stannite copper cadmium germanium selenide in I-42m, tetragonal, Sb dopant on a Ge site, on 1 of 4 sublattice sites / LDA / calculated gap between the highest occupied and lowest unoccupied levels 0.000 eV
trigonal Ti$_{2}$HfBa$_{3}$O$_{9}$ in P-3m1, trigonal, Ga dopant on a Ti site, on 1 of 6 sublattice sites / HSE06 (remark: doubtful) / total spin moment m$_{s}$ of the cell 0.998 μB
AlNi$_{4}$, (001)-cut slab, with a thickness of about 7 Å / vdW-DF-cx (remark: doubtful: a missing or small moment may come from starting with too little spin, or none) / electronic DOS in a window of about ±0.2 eV centered on the Fermi energy 1.612 states/eV per atom
orthorhombic W$_{6}$V$_{5}$Ti in Immm, orthorhombic, (001) surface, 6.5 Å thin film / HSE06 / electronic DOS in a window of about ±0.2 eV centered on the Fermi energy 0.796 states/eV per atom
trigonal Al$_{3}$Ga$_{2}$NiSc$_{3}$ in P31m, trigonal, Hg dopant on a Ga site, on 1 of 6 sublattice sites / HSE06 / electronic DOS in a window of about ±0.4 eV centered on the Fermi energy 0.240 states/eV per atom
trigonal MgBaAsH in P3m1, trigonal, (11-20) surface, 9.0 Å thin film / r2SCAN+D3(BJ) (remark: doubtful: it includes the strain energy of another functional's geometry) / surface energy γ 0.89 J m-2
tetragonal Ag$_{8}$Sc in I4/mmm, tetragonal / PBEsol / calculated band gap E$_{g}$ 0.00 eV
orthorhombic GaTlO$_{2}$ in Ima2, orthorhombic / LDA / calculated largest eigenvalue gap in the neighborhood of the Fermi level 2.281 eV / calculated gap between the highest occupied and lowest unoccupied levels 2.281 eV
monoclinic Al$_{4}$Ga$_{3}$PAs$_{6}$ in Cm, monoclinic, Ge dopant on a Ga site (next to 2 As and 2 P), on 1 of 6 sublattice sites / PBEsol / energy of substitution 1.32 eV
monoclinic Lu$_{4}$Te$_{3}$S$_{4}$ in C2/m, monoclinic / PBEsol / formation energy from the elements -1.64 eV per atom
Cd5ZnS5Se in R3, Te substituting for S (site 3 of 3), 1 in 10 / r2SCAN / lattice parameter along the a axis 7.219 Å / unit-cell parameter c 20.38 Å / average bond length at the dopant site (4 nearest neighbors) 2.782 Å / relative variation of the volume per atom 2.670 %
monoclinic AgNa$_{3}$Te$_{4}$O$_{14}$ in C2/m, monoclinic / SevenNet-0 (machine-learned potential) / VRH shear modulus G 58.91 GPa / VRH-averaged elastic modulus E 145.6 GPa / ω$_{max}$(Γ) of the simulation cell 731.0 1/cm / E$_{mix}$ (ref. Ag$_{2}$Te$_{2}$O$_{7}$ and Na$_{2}$Te$_{2}$O$_{7}$, both Imma) -7.062 meV per atom / Poisson's ratio (Hill) 0.236 / speed of sound (longitudinal, polycrystalline) 5.700 km s⁻¹
Ti4WCo3 in P4/mmm / HSE06 / electronic DOS in a window of about ±0.4 eV centered on the Fermi energy 0.642 states/eV per atom
tetragonal Ga$_{2}$AgPt$_{2}$ in P4/mbm, tetragonal, neutral Pt-on-Ag antisite defect, supercell of 30 atoms / r2SCAN / electronic DOS in a window of about ±0.4 eV centered on the Fermi energy 0.218 states/eV per atom
trigonal Pd$_{3}$MnMg$_{2}$ in P-3m1, trigonal, (10-10) surface, 11.4 Å thin film / PBEsol (remark: not the ground state) / electronic DOS in a window of about ±0.2 eV centered on the Fermi energy 0.416 states/eV per atom
tetragonal ZnAgAu$_{2}$ in P4/mmm, tetragonal / r2SCAN+SOC / calculated band gap E$_{g}$ 0.00 eV
monoclinic Cu$_{4}$Ni$_{3}$Hf$_{2}$ in C2/m, monoclinic, (001) surface, 6.0 Å thin film / PBEsol / calculated band gap E$_{g}$ 0.00 eV
orthorhombic AlZr$_{3}$O in Cmcm, orthorhombic / r2SCAN / lattice parameter along the a axis 3.391 Å / unit cell dimension b 11.43 Å / unit-cell parameter c 8.899 Å
SnSi3 in P3m1 / TM / electronic DOS in a window of about ±0.4 eV centered on the Fermi energy 0.123 states/eV per atom
trigonal RaAs$_{2}$O$_{6}$ in P-31m, trigonal, (10-11) surface, 3.5 Å thin film / PBEsol / EA 3.03 eV
rhombohedral indium(II) selenide / GW (G0W0@r2SCAN) / calculated largest eigenvalue gap in the neighborhood of the Fermi level 1.359 eV / calculated gap between the highest occupied and lowest unoccupied levels 1.359 eV; vs experiment: band gap 1.32 eV (rhombohedral, indirect)
orthorhombic AlB$_{2}$PAs$_{2}$ in Imm2, orthorhombic / PBEsol / formation energy from the elements -0.13 eV per atom
rhombohedral ordered PbSnS$_{1.5}$Se$_{0.5}$ in R-3m, rhombohedral / SevenNet-0 (machine-learned potential) / wavenumber of the lowest-lying optical phonon at the Brillouin zone centre (negative if imaginary) -52.75 1/cm
monoclinic ordered In$_{0.5}$GaAl$_{0.5}$O$_{3}$ in C2/c, monoclinic, (110) surface, 13.0 Å thin film / HSE06 / VBM depth below vacuum 7.75 eV
hexagonal molybdenum digermanide in P6$_{2}$22, hexagonal / optB86b-vdW / calculated band gap E$_{g}$ 0.00 eV; vs experiment: MoGe2 (phase not stated): band gap 0 eV (metallic, no gap)
tetragonal Ga$_{4}$NiTi$_{5}$ in P4/mmm, tetragonal, (110) surface, 5.9 Å thin film / HISS (remark: doubtful: it includes the strain energy of another functional's geometry) / surface energy γ 1.81 J m-2
CoTeBr in C2/m / r2SCAN+rVV10 / lattice parameter along the a axis 13.38 Å / unit cell dimension b 3.591 Å / unit-cell parameter c 6.446 Å / theoretical density 6.361 g cm⁻³ / average nearest-neighbor distance 2.497 Å / lattice angle β of the conventional cell 116.1 °
NiAu in P4/nmm, (001) surface, 13.9 Å film / PBEsol+DMFT / largest long-lived d-shell local moment in the paramagnetic state 0.414 μB / largest instantaneous d-shell magnetic moment 1.024 μB / effective mass enhancement 2.627
monoclinic ordered Pb$_{3}$SnTe$_{1.5}$S$_{2.5}$ in Cm, monoclinic / r2SCAN / electron band mass 0.32 m_e
Al6NP3As2 in Pm / r2SCAN / average distance from Al to the nearest atom 2.172 Å
Ta2WSi2 in P4/mbm, (101) surface, 12.4 Å film / HSE06 / calculated band gap E$_{g}$ 0.00 eV
NbSiC2 in Pmn21, neutral C vacancy (next to 3 Nb and 1 Si), 32-atom cell, from the pure elements / vdW-DF-C09 (remark: doubtful: it includes the strain energy of another functional's geometry) / defect formation enthalpy ΔH$_{f}$ 0.91 eV